Formula  Symmetry  measured  Method  Remark  Bulk elastic modulus [GPa]
ordered InSb₀.₂₅As₀.₇₅  P4̄3m  -  PET-OMAD-S (machine-learned potential)  -  52
titanium vanadium nitride Ti₂VN₃  I4/mmm  -  PET-OMat-S (machine-learned potential)  -  260
Cd₂SbPS₆  Cm  -  PET-MAD-S 1.6+D3(BJ) (machine-learned potential)  -  31
zinc cadmium scandium oxide ZnCdSc₄O₈  R3m  -  MACE-MPA-0 (machine-learned potential)  -  115
Al₃AsSb₂  Imm2  -  PET-OMat-S (machine-learned potential)  -  54
palladium nickel iridium silicide Pd₂NiIr₅Si₈  Cm  -  MACE-MPA-0 (machine-learned potential)  -  184
Ga₃Al₂P₃As₂  Cm  -  GGA-PBEsol  -  80
niobium vanadium silicide NbV₂Si₆  C222  -  PET-OMAD-S (machine-learned potential)  -  171
Al₄SbPAs₂  Pm  -  GGA-PBEsol  -  70
rock-salt baria  -  bulk modulus = 72 GPa (rock salt, 280 K, adiabatic, Hill average of single-crystal constants, ultrasonic pulse)  GGA-PBE  -  69
intermetallic NiAl₇  I4/mmm  -  GGA-PBEsol  -  100
lithium magnesium iron oxide LiMgFe₄O₈  F4̄3m  -  MACE-MPA-0 (machine-learned potential)  not the ground state  127
GaB₃P₄  P4̄3m  -  MACE-MPA-0 (machine-learned potential)  -  121
LuSc3Os8  P3m1  -  PET-OMat-S (machine-learned potential)  -  229
Hf₂N₂S  P6₃/mmc  -  SevenNet-l3i5 (machine-learned potential)  -  166
Y₂Al₄InGaN₈  C2/m  -  PET-OMat-S (machine-learned potential)  -  188
intermetallic Fe₂CoNi  Pmmm  -  SevenNet-0 (machine-learned potential)  -  164
Au3Ag2Cu7  P-4m2  -  PET-OMat-S (machine-learned potential)  -  128
ordered GaP₀.₈As₀.₂  Cm  -  SevenNet-l3i5 (machine-learned potential)  -  69
titanium niobium germanide TiNbGe₄  F222  -  MACE-MPA-0 (machine-learned potential)  -  156
strontium calcium titanium oxide SrCaTi₂O₆  Fm3̄m  -  GGA-PBE  -  172
indium aluminum gallium nitride In₂AlGa₃N₆  P1  -  SevenNet-0 (machine-learned potential)  -  163
zinc cadmium tin oxide ZnCdSn₂O₆  Cm  -  MACE-MPA-0 (machine-learned potential)  -  100
α-elemental tin  -  bulk modulus = 42.5 GPa (semiconducting form)  DFT-LDA  -  46
scandium aluminum gallium oxide Sc₂AlGaO₆  R3  -  GGA-PBEsol  -  189
RbAgC₂N₂  R3̄  -  PET-OMat-S (machine-learned potential)  -  10
Ta3HfMn2Sb2  Pm  -  SevenNet-l3i5 (machine-learned potential)  -  157
lanthanum lutetium zirconium oxide LaLuZr₂O₇  Imma  -  SevenNet-l3i5 (machine-learned potential)  -  160
ordered In₀.₄Ga₀.₆P  R3m  -  PET-OMat-S (machine-learned potential)  -  66
intermetallic CaAg  R3̄m  -  GGA-PBE  -  36
intermetallic AgCu₂Sn  Pmn2₁  -  PET-OMAD-S (machine-learned potential)  -  107
Ba  Im-3m  bulk modulus = 10.3 GPa (300 K)  GGA-PBE  -  9